## In-Zn-O in the amorphous phase (In:Zn at. ratio 1:3), In atom (bonded to 6 O; to 5 O without the defect; 3.42 Å from the defect) at an O vacancy holding two H (charge +2; as one H on metal and a hydroxyl; the missing O was bonded to 4 Zn; nearest metals Zn at 1.9 Å, Zn at 1.9 Å, Zn at 2.1 Å, Zn at 3.2 Å and Zn at 3.4 Å)
HSE06 on r²SCAN geometries results
remark: such values missed their lab check, which had only other elements; a learned potential made the glass
¹¹⁵In C_Q: -233 MHz

## clean Ge(100)-p(2×2) buckled-dimer surface after addition of 0.8 HF per nm², recoil ejection of F from the surface, outermost F coordinated to 1 Ge of the surface, one run after a 5.239 eV kick straight out along the normal, lateral cell area 1.28 nm², 0 K
r²SCAN molecular dynamics results
rise in potential energy 7.73 fs into the simulation: 1.26 eV
rise in potential energy 16.61 fs into the simulation: 2.55 eV
rise in potential energy 27.11 fs into the simulation: 3.40 eV
rise in potential energy 40.61 fs into the simulation: 3.84 eV
rise in potential energy 55.61 fs into the simulation: 4.10 eV

## gas-phase reaction Zr(NH₂)₂Cl₂ + NH₃ → Zr(NH₂)₃Cl + HCl
collision-limit rate theory on r²SCAN-D4//ωB97X-D3(BJ) results
remark: the same calculation in ωB97M-V missed its lab check on rates; no saddle was found, and the real rate may be far lower
upper bound on log10 k_HPL at 100 °C (k in cm³/molecule/s): -23.5
upper bound on log10 k_HPL at 200 °C (k in cm³/molecule/s): -20.5
upper bound on log10 k_HPL at 300 °C (k in cm³/molecule/s): -18.5
upper bound on log10 k_HPL at 400 °C (k in cm³/molecule/s): -17.0

## magnesium aluminium oxide spinel, Pb-for-Mg substitution, each chemical potential set to the energy per atom of the pure element
HSE06 results
remark: not checked against measurements
defect formation energy at mid-gap: 6.83 eV
lowest-formation-energy charge state at midgap: 0.00 e
defect formation energy at the valence band maximum (q = +2): 0.91 eV
defect formation energy at the valence band maximum (q = +1): 3.51 eV
defect formation energy at the valence band maximum (q = 0): 6.83 eV

## a Ga dangling bond (backed by three As) near the interface of HfO2 on GaAs(110), 1.0 Å into the GaAs from interface 2, the lower (110) face of GaAs against HfO2, total charge 0, reaction: Ga• + H2O → Ga-OH + H
RPBE + transition-state theory with a kT/h prefactor results
remark: one path at one site in one model; the released atom ends up bonded, not free; not checked against measurements
log10 of the ZPE-corrected reverse rate constant in s⁻¹ at 125 °C: 6.7
log10 of the ZPE-corrected reverse rate constant in s⁻¹ at 400 °C: 9.5

## SnSSe stacked AbC AcB on a ZrSe₂ layer, its Se side down and S side up (Se-Sn-S), stacking sequence read from the bottom up, capital letters denote anions, lattice-matched by strain
LDA results
remark: not checked against measurements
vertical separation between the closest atomic planes of neighboring layers: 2.820 angstrom
potential step (top vacuum minus bottom vacuum): -170.2 mV
interlayer C-mode frequency (rigid-layer approximation): 19.2 cm^-1
interlayer breathing mode of rigid layers: 36.3 cm^-1

## zinc-blende gallium monoarsenide, Fe in an interstitial position, charge +2, spin 2, about C3v symmetry, nucleus: Ga with 4 As at 2.43 to 2.54 Å and 1 Fe at 2.86 Å, 2.86 Å from the atom with the most spin, mean of 3 alike
HSE06 results
remark: the isotropic part lacks core polarization
⁶⁹Ga A-tensor eigenvalue of least magnitude: -0.44 MHz
⁶⁹Ga principal hyperfine coupling constant (second largest in magnitude): 0.64 MHz
⁶⁹Ga principal hyperfine coupling constant (largest in magnitude): 6.80 MHz

## Ge₄SeS₃ (P1̄), Sn-for-S substitution, alloy with ordered site occupancy, 2i crystallographic site with 3 adjacent germanium atoms, 2.43 Å away on average
r²SCAN+rVV10 with HSE06 band edges results
remark: a charge may not be stable
ZPL for capture of a valence-band hole (initial charge state -1): 0.82 eV
dFC (hole capture, initial charge state -1): 0.26 eV
⟨ħω⟩ (h⁺ capture, initial q = -1): 18 meV
lower bound on the Huang–Rhys factor S for hole capture in charge state -1: 14.3
classical barrier for nonradiative hole capture in charge state -1: 0.31 eV
emission FWHM at 300 K for hole capture in charge state -1: 0.28 eV

## niobium trialuminide (NbAl₃) (I4/mmm), Sn diffusion by exchange with a vacancy, substituting for Al, as a complex with a vacant Al site
PBEsol on r²SCAN geometries results
remark: not checked against measurements
solute–vacancy binding energy (positive = attractive): 0.41 eV

## an intermediate of the gas-phase protolysis Ru(CH2CHCH2)2(cod) + HI → Ru(CH2CHCH2)(cod)I + CH3CHCH2, singlet, whose only reacting bonds are the old Ru-C and the new H-C; cod: 1,5-cyclooctadiene
ωB97X-D3(BJ) results
ΔS with respect to the free reactants at 298 K and 1 bar: -131.9 J/(mol K)
length of the extra ruthenium-hydrogen bond connecting the two reaction partners: 1.91 angstrom
MBO(Ru–H) for the additional bond between reactants 1 and 2: 0.25
Hirshfeld group charge Q of the atoms originating from the first reactant: 0.64 e

## columbium carbide (NbC) (Fm3̄m), Sb diffusion by exchange with a vacancy, Nb sublattice, paired with V_Nb, rich limits at the elemental references or the onset of spontaneous vacancy formation, other compounds not considered
r²SCAN results
remark: this method missed its lab check; diffusion in real samples may be far faster
Q with thermal equilibrium vacancies (Nb-rich limit): 7.74 eV
Q with thermal equilibrium vacancies (C-rich limit): 7.68 eV

## B1 magnesium monoxide, Ti-for-Mg substitution, net charge: +1, unpaired electrons: 1
r²SCAN + T-matrix results
remark: not checked against measurements; the defect's scattering is probably a little low; a charged defect's resonance can depend on the cell's size; leaves out scattering by the defect's spin or reorientation
f_res,min from the phonon scattering phase shifts, sharp or broad resonance: 13 THz